When the reaction O-SiH2Me* + NH3 → O-SiHMe(NH2)* + H2 (co-reactant's ligand exchange; following O-H* + SiH3Me → O-SiH2Me* + H2; the grafted Si is bonded to one O of the surface) on α-cristobalite SiO$_{2}$(101) surface with 4.9 single silanol groups/nm² (computational cell spanning 1.63 nm^2) is calculated with HSE06-D3(BJ)//r²SCAN+rVV10 with a ωB97M-V cluster correction (remark: r2SCAN+rVV10 missed its lab check on barriers; a higher saddle may lie on the way), the barrier height ΔE‡ referenced to the adsorbed reactant state is 1.49 eV, the ΔE$_{TS}$ (vs. separated reactants) is 0.80 eV and the activation barrier for the reverse reaction, starting from the adsorbed products is 1.73 eV.
When the reaction SiH3(g) + H* → SiH4(g) (abstraction by a radical) at a surface Si atom that is rebonded to a step on H-terminated Si(001)-(2×1) with rebonded SB steps (4.73 nm² simulation cell) is calculated with HSE06-D3(BJ)//r²SCAN+rVV10 with a ωB97M-V cluster correction (remark: r2SCAN+rVV10 missed its lab check on barriers; a barrierless path may exist; the surface has already gained unpaired spins), the forward reaction barrier from the adsorbed state is 0.60 eV.